{"formula": "TiN (100)/single-layer WSSe (Se side down) contact", "xc": "r2SCAN+rVV10", "unrelaxed work of separation W_sep [J m⁻²]": 0.554, "interlayer distance [Å]": 3.141, "contact work function [eV]": 2.857, "vacuum-level shift ΔE_vac upon sheet adsorption [eV]": 1.438}
{"formula": "monolayer BiOI on TiSe2", "xc": "r2SCAN+rVV10", "unrelaxed work of separation W_sep [J m⁻²]": 0.227, "interlayer distance [Å]": 3.568, "contact work function [eV]": 5.521, "vacuum-level shift ΔE_vac upon sheet adsorption [eV]": -0.126}
{"formula": "Sn (100)/single-layer SnS2 contact", "xc": "r2SCAN+rVV10", "unrelaxed work of separation W_sep [J m⁻²]": 0.431, "interlayer distance [Å]": 3.042, "contact work function [eV]": 4.170, "vacuum-level shift ΔE_vac upon sheet adsorption [eV]": 0.987}
{"formula": "Au (111)/single-layer PtTe2 contact", "xc": "r2SCAN+rVV10", "unrelaxed work of separation W_sep [J m⁻²]": 0.965, "interlayer distance [Å]": 2.666, "contact work function [eV]": 5.201, "vacuum-level shift ΔE_vac upon sheet adsorption [eV]": -0.665}
{"formula": "NiSi2 (111)/single-layer GaS contact", "xc": "r2SCAN+rVV10", "unrelaxed work of separation W_sep [J m⁻²]": 0.288, "interlayer distance [Å]": 3.267, "contact work function [eV]": 4.531, "vacuum-level shift ΔE_vac upon sheet adsorption [eV]": -0.081}
{"formula": "TaS2/single-layer GaSe contact", "xc": "r2SCAN+rVV10", "unrelaxed work of separation W_sep [J m⁻²]": 0.257, "interlayer distance [Å]": 3.368, "contact work function [eV]": 6.132, "vacuum-level shift ΔE_vac upon sheet adsorption [eV]": -0.387}
{"formula": "Bi (0001)/single-layer BiOCl contact", "xc": "r2SCAN+rVV10", "unrelaxed work of separation W_sep [J m⁻²]": 0.267, "interlayer distance [Å]": 2.955, "contact work function [eV]": 4.137, "vacuum-level shift ΔE_vac upon sheet adsorption [eV]": 0.338}
{"formula": "PdBi2/single-layer GaSe contact", "xc": "r2SCAN+rVV10", "unrelaxed work of separation W_sep [J m⁻²]": 0.270, "interlayer distance [Å]": 3.643, "contact work function [eV]": 3.803, "vacuum-level shift ΔE_vac upon sheet adsorption [eV]": 0.048}
{"formula": "Nb (110)/single-layer BiOI contact", "xc": "r2SCAN+rVV10", "remark": "the sheet didn't stay whole", "unrelaxed work of separation W_sep [J m⁻²]": 0.975, "interlayer distance [Å]": 2.553, "contact work function [eV]": 4.606, "vacuum-level shift ΔE_vac upon sheet adsorption [eV]": -0.456}
{"formula": "NiSi2 (110)/single-layer ZrS3 contact", "xc": "r2SCAN+rVV10", "unrelaxed work of separation W_sep [J m⁻²]": 0.616, "interlayer distance [Å]": 2.751, "contact work function [eV]": 4.733, "vacuum-level shift ΔE_vac upon sheet adsorption [eV]": -0.024}
{"formula": "monolayer MoSe2 on Mg(0001)", "xc": "r2SCAN+rVV10", "unrelaxed work of separation W_sep [J m⁻²]": 0.433, "interlayer distance [Å]": 2.817, "contact work function [eV]": 3.960, "vacuum-level shift ΔE_vac upon sheet adsorption [eV]": 0.453}
{"formula": "Cr (100)/single-layer MoSi2N4 contact", "xc": "r2SCAN+rVV10", "unrelaxed work of separation W_sep [J m⁻²]": 1.268, "interlayer distance [Å]": 2.197, "contact work function [eV]": 4.119, "vacuum-level shift ΔE_vac upon sheet adsorption [eV]": -0.663}
{"formula": "IrTe2/single-layer arsenene contact", "xc": "r2SCAN+rVV10", "unrelaxed work of separation W_sep [J m⁻²]": 0.384, "interlayer distance [Å]": 3.092, "contact work function [eV]": 5.138, "vacuum-level shift ΔE_vac upon sheet adsorption [eV]": -0.614}
{"formula": "Au (110)/single-layer Bi2Se3 contact", "xc": "r2SCAN+rVV10", "unrelaxed work of separation W_sep [J m⁻²]": 0.803, "interlayer distance [Å]": 2.348, "contact work function [eV]": 5.016, "vacuum-level shift ΔE_vac upon sheet adsorption [eV]": -0.338}
{"formula": "Pd (100)/single-layer SnSe2 contact", "xc": "r2SCAN+rVV10", "remark": "the sheet didn't stay whole", "unrelaxed work of separation W_sep [J m⁻²]": 4.402, "interlayer distance [Å]": 1.596, "contact work function [eV]": 5.164, "vacuum-level shift ΔE_vac upon sheet adsorption [eV]": -0.016}
{"formula": "Nb (100)/single-layer PtS2 contact", "xc": "r2SCAN+rVV10", "remark": "the sheet didn't stay whole", "unrelaxed work of separation W_sep [J m⁻²]": 7.225, "interlayer distance [Å]": 1.359, "contact work function [eV]": 3.698, "vacuum-level shift ΔE_vac upon sheet adsorption [eV]": 1.927}